Simulation summary

Calculations on VLaNO [P4/mmm, No. 123] with LDA (VWN) yield a DOS near EF (about ±0.4 eV) of 0.768 states/eV per atom and a max. atomic spin moment ms of 2.188 μB.